Simulation summary

## HfTi3WC5 in R3m
PBEsol results
formation energy from the elements: -0.8 eV per atom

## intermetallic NdNi4Cu in Cmmm, -1.5% (001) biaxial strain
PBEsol results
remark: doubtful: the run may have ended in a false, metastable or unconverged electronic or spin state
magnetic moment per atom: 0.4 μ_B/atom

## TiFe2In in P4/mmm, spins up-up-down-down
HSE06 results
magnetic moment per atom: 0.0 μ_B/atom

## intermetallic NbW2Mo4 in C2/m
PET-MAD-S 1.6 (machine-learned potential) results
remark: without LO-TO splitting
highest phonon wavenumber at q = 0 (without LO–TO splitting): 217 cm-1

## intermetallic Ti3Pd5 in P4/mmm, under uniaxial strain of +2.4% in the [100] direction, other dimensions fixed
HSE06 results
theoretical band-gap energy: 0.0 eV

## cesium vanadium chloride (CsVCl6) in R-3m
r2SCAN results
theoretical band-gap energy: 0.9 eV

## C20H12F2N4O4 in Cc
LDA results
remark: doubtful: the cells may differ in a second way, such as a distortion that only some of them made, so their differences needn't come from the stated change
theoretical minimum direct band gap: 1.288 eV

## Ge3SbO4F3 in R3
r²SCAN+rVV10 results
crystallographic density D_x: 4.432 g/cm^3
mean NN distance: 1.897 Å
a-axis lattice constant: 12.34 Å
c-axis length: 3.927 Å
⟨d_NN⟩ (Sb site, 4-fold coordination): 1.924 Å

## intermetallic Fe3Pt2Ni3 in R3m
r2SCAN results
N(E) within ~0.2 eV of E_F: 0.909 states/eV per atom
near-E_F spin polarization: -66.36 %
largest local magnetic moment (spin contribution): 3.122 Bohr magnetons

## MnMoP2 in P63/mmc
r²SCAN-L results
remark: doubtful
atomic volume: 14 Å3/atom

## magnesium yttrium telluride (Mg3YTe4) in Cmmm
HSE06 results
formation energy from the elements: -1.1 eV per atom

## silver cobalt tin antimonide (Ag7Co2Sn2Sb) in P-3m1, pressurized to 12 GPa
MS2 results
magnetic moment per atom: 0.3 μ_B/atom